## Zr3Al3C5 (P63/mmc), Zr 3d core level, reference: zirconium, in space group 194
r²SCAN results
binding energy with respect to EF: 179.28 eV
core-electron binding energy shift (ΔCEBE): 0.48 eV
initial-state contribution to the core-level shift: -0.09 eV
core-level shift due to final-state effects: 0.56 eV

## Ni3In (No. 194), In 3d core-level photoemission, reference: indium, in space group 139
r²SCAN results
binding energy with respect to EF: 443.29 eV
core-electron binding energy shift (ΔCEBE): -0.61 eV
initial-state contribution to the core-level shift: -0.68 eV
core-level shift due to final-state effects: 0.07 eV

## Ti2S (Pnnm), Ti 2p core level, reference: titanium, in space group 194
r²SCAN results
binding energy with respect to EF: 453.70 eV
core-electron binding energy shift (ΔCEBE): -0.10 eV
initial-state contribution to the core-level shift: -0.11 eV
core-level shift due to final-state effects: 0.01 eV

## Mn3B4 (No. 71), Mn 2p core-level photoemission, reference: ferromagnetic MnP, in space group 62
r²SCAN results
binding energy with respect to EF: 638.79 eV
core-electron binding energy shift (ΔCEBE): 0.09 eV
initial-state contribution to the core-level shift: -0.22 eV
core-level shift due to final-state effects: 0.32 eV

## MnP-type IrSi (Pnma), Ir 4f core level, reference: iridium, in space group 225
r²SCAN results
binding energy with respect to EF: 60.26 eV
core-electron binding energy shift (ΔCEBE): -0.54 eV
initial-state contribution to the core-level shift: -0.89 eV
core-level shift due to final-state effects: 0.34 eV

## CaNi2Si2 (No. 139), Ni 2p3/2 core-level photoemission
HSE06 results
binding energy with respect to EF: 850.57 eV

## A15 Nb3Te, Te 3d core-level photoemission, reference: NiTe2, in space group 164
r²SCAN results
binding energy with respect to EF: 574.35 eV
core-electron binding energy shift (ΔCEBE): 1.73 eV
initial-state contribution to the core-level shift: 1.20 eV
core-level shift due to final-state effects: 0.52 eV

## Sr2Nb5O9 (No. 123), Sr 3d core-level photoemission, reference: strontium, in space group 225
r²SCAN results
binding energy with respect to EF: 135.10 eV
core-electron binding energy shift (ΔCEBE): 0.90 eV
initial-state contribution to the core-level shift: -0.26 eV
core-level shift due to final-state effects: 1.16 eV